First-principles data

r2SCAN meta-GGA run on orthorhombic LaRh2Si (Cmcm) finished: ΔEf = -1.07 eV atom⁻¹
r2SCAN meta-GGA run on rhombohedral Sn3(AsO4)F3 (R3) finished: band-gap shift per unit pressure = -200 meV/GPa, calculated ∂Eg/∂(ln V) = 2.96 eV, calculated derivative of the smallest direct gap with respect to ln V = 2.68 eV, B = 14.8 GPa